Within PET-OMat-S+D3(BJ) (machine-learned potential), NaBiS2 (R-3m) (at 1.5 GPa) is found to have a volume per atom of 22.5 Å^3/atom.